DFT results

CaAgVO4 in Pnma by GW (G₀W₀@r2SCAN) → calculated energy band gap 4.13 eV
half-Heusler ErAuSn in F-43m by HSE (remark: 4f levels left out) → calculated energy band gap 0.19 eV
LiScPaSe4 in Imma by HSE → calculated energy band gap 1.74 eV
monoclinic CsAgPaTe<sub>3</sub> in #11 by HSE → calculated energy band gap 1.48 eV
cubic Cu<sub>4</sub>AuSb in #216 by HSE → calculated energy band gap 0.00 eV
orthorhombic ordered Hf<sub>0.5</sub>Ti<sub>0.5</sub>B<sub>2</sub> in #71 by r²SCAN → calculated energy band gap 0.00 eV
orthorhombic CsPbPO<sub>4</sub> in #62 by HSE → calculated energy band gap 5.30 eV
hexagonal MnFe<sub>6</sub>Ga in #187 by r²SCAN → calculated energy band gap 0.00 eV
monoclinic C<sub>2</sub>H<sub>10</sub>MgN<sub>8</sub>O<sub>4</sub> in #14 by r2SCAN+rVV10 → calculated energy band gap 5.61 eV
Cs3CoCl7 in P21/c by r2SCAN+U+rVV10 → calculated energy band gap 0.46 eV
monoclinic C<sub>16</sub>H<sub>8</sub>F<sub>6</sub> in #15 by HSE → calculated energy band gap 4.06 eV
rhombohedral Li<sub>3</sub>Mg<sub>5</sub>GeSb<sub>3</sub> in #160 by HSE → calculated energy band gap 1.17 eV